First-principles data

Within LDA, CoMoAs2 in P63/mmc is found to have a DOS within ~0.2 eV of EF of 0.509 states/eV per atom.

NbRuO4 in #65 was studied in r2SCAN, where its DOS within ~0.2 eV of EF equals 0.614 states/eV per atom.

LaAuSi in #186 was studied in LDA, where its DOS within ~0.2 eV of EF equals 0.521 states/eV per atom.

Within rSCAN, HfTa2C in #65 (+3% uniaxial strain parallel to [100]) is found to have a DOS within ~0.2 eV of EF of 0.490 states/eV per atom and a mean Fermi velocity ⟨vF⟩ of 4.572 10⁵ m/s.

CrNi6Pb in P4/mmm was studied in MS0, where its DOS within ~0.2 eV of EF equals 0.722 states/eV per atom, its degree of spin polarisation around EF equals 7.53 % and its maximum local spin moment equals 2.461 μB.

CoPd5 in #155 was studied in MS-PBEl, where its DOS within ~0.2 eV of EF equals 1.250 states/eV per atom, its degree of spin polarisation around EF equals -72.65 % and its maximum local spin moment equals 2.338 μB.

Hf3VCo4 in P4/mmm (+2% biaxial strain in the (001) plane) was studied in HISS, where its DOS within ~0.2 eV of EF equals 0.244 states/eV per atom, its degree of spin polarisation around EF equals 67.91 % and its maximum local spin moment equals 1.685 μB.

CaYCo2Ga in #44 was studied in PBEsol, where its DOS within ~0.2 eV of EF equals 0.861 states/eV per atom, its Voigt–Reuss–Hill shear modulus equals 36.88 GPa, its Young's modulus E in the Hill approximation equals 97.27 GPa, its Poisson's ratio νH in the Hill approximation equals 0.319, its speed of sound (longitudinal, polycrystalline) equals 4.843 km/s and its isotropic aggregate VS equals 2.498 km/s.

Sc3C2 in #166 was studied in r2SCAN, where its DOS within ~0.2 eV of EF equals 0.259 states/eV per atom.

Within PBEsol, Mn3Co in #71 is found to have a DOS within ~0.2 eV of EF of 1.632 states/eV per atom, a mean Fermi velocity ⟨vF⟩ of 1.946 10⁵ m/s, a degree of spin polarisation around EF of 39.95 % and a maximum local spin moment of 1.475 μB.

IrCuO3 in #12 was studied in TASK (remark: doubtful: the average over energy may be far from the value at the Fermi level itself, and can even change the other way), where its DOS within ~0.2 eV of EF equals 0.681 states/eV per atom.

Within HSE06, SnPtS3Te in P3m1 is found to have a DOS within ~0.2 eV of EF of 0.159 states/eV per atom.

Y2Ni4AlGe3 in P-4m2 (+3% uniaxial strain along [100], other dimensions held) was studied in PBEsol, where its DOS within ~0.2 eV of EF equals 0.617 states/eV per atom, its strain energy equals 8.890 meV per atom and its uniaxial tensile stress (negative in compression) equals 5.939 GPa.

Within LDA, PtSi4 in #68 (under 2.5 GPa) is found to have a DOS within ~0.2 eV of EF of 0.106 states/eV per atom.

Within PBEsol, SrCd2Hg6 in #71 is found to have a DOS within ~0.2 eV of EF of 0.338 states/eV per atom.

Within MN15-L, LaFeSi in #129 (biaxial ε∥ = +1.5%, (100) plane) is found to have a DOS within ~0.2 eV of EF of 0.929 states/eV per atom.

Within r2SCAN, FeCo2Pd5 in #65 is found to have a DOS within ~0.2 eV of EF of 0.646 states/eV per atom, a degree of spin polarisation around EF of -56.76 % and a maximum local spin moment of 3.441 μB.

Within LDA, Co4RuNi in #187 is found to have a DOS within ~0.2 eV of EF of 1.003 states/eV per atom, a degree of spin polarisation around EF of -41.73 % and a maximum local spin moment of 1.730 μB.

Within HSE06, Ta2WMo6 in #12 is found to have a DOS within ~0.2 eV of EF of 0.386 states/eV per atom.

Within r²SCAN+rVV10, Ta2Nb7 in #12 is found to have a DOS within ~0.2 eV of EF of 1.369 states/eV per atom.

V2GaC MAX phase ((0001) biaxial strain, ε∥ = +2%, ε⊥ = 0) was studied in HSE06, where its DOS within ~0.2 eV of EF equals 0.426 states/eV per atom, its strain energy equals 13.19 meV per atom and its direction-averaged in-plane stress σip (positive for tension) equals 8.486 GPa.

Fe3Cu2Co2 in #12 (in the Ru3Cu2Co2 lattice) was studied in LDA, where its DOS within ~0.2 eV of EF equals 1.022 states/eV per atom, its degree of spin polarisation around EF equals -63.47 % and its maximum local spin moment equals 2.604 μB.

WNb2S4Se2 in #156 was studied in r²SCAN+D3(BJ), where its DOS within ~0.2 eV of EF equals 0.654 states/eV per atom.

Within mBEEF, SrScS2 in R-3m (on the lattice of CaScS2) is found to have a DOS within ~0.2 eV of EF of 0.412 states/eV per atom and a mean Fermi velocity ⟨vF⟩ of 5.284 10⁵ m/s.

Within r2SCAN, HgBiSb in #12 (remark: doubtful: this method may have relaxed the cell to another structure than the given one) is found to have a DOS within ~0.2 eV of EF of 0.249 states/eV per atom.

LaPtPb2Si in #107 (+2.4% uniaxial deformation along [110], cell otherwise fixed) was studied in optB88-vdW, where its DOS within ~0.2 eV of EF equals 0.410 states/eV per atom, its strain energy equals 4.021 meV per atom and its uniaxial tensile stress (negative in compression) equals 1.897 GPa.

Sc3CoGa3Ge2 in #189 (+1.5% uniaxial deformation along [1-100], cell otherwise fixed) was studied in HSE12s, where its DOS within ~0.2 eV of EF equals 0.210 states/eV per atom, its strain energy equals 2.189 meV per atom and its uniaxial tensile stress (negative in compression) equals 2.752 GPa.

Within MS-B86bl, Au4B in #166 (biaxial ε∥ = -0.8%, (0001) plane) is found to have a DOS within ~0.2 eV of EF of 0.335 states/eV per atom.

Within PBEsol, Ca2CoPtN in #123 is found to have a DOS within ~0.2 eV of EF of 0.454 states/eV per atom, a Voigt–Reuss–Hill shear modulus of 47.57 GPa, a Young's modulus E in the Hill approximation of 123.0 GPa, an elastic tensor component C11 of 155.8 GPa, an elastic tensor component C12 of 34.29 GPa and an elastic tensor component C13 of 53.67 GPa.

Within LDA, Mn2NiSi in I4/mmm is found to have a DOS within ~0.2 eV of EF of 0.794 states/eV per atom, a degree of spin polarisation around EF of 22.78 %, a Voigt–Reuss–Hill shear modulus of 99.88 GPa, a Young's modulus E in the Hill approximation of 264.7 GPa, an elastic tensor component C11 of 438.1 GPa and an elastic tensor component C12 of 118.0 GPa.

Within HSE06, Sc5P4S in I4/mmm is found to have a DOS within ~0.2 eV of EF of 0.154 states/eV per atom.

Ta2Ni2Au in #127 was studied in PBEsol, where its DOS within ~0.2 eV of EF equals 0.920 states/eV per atom.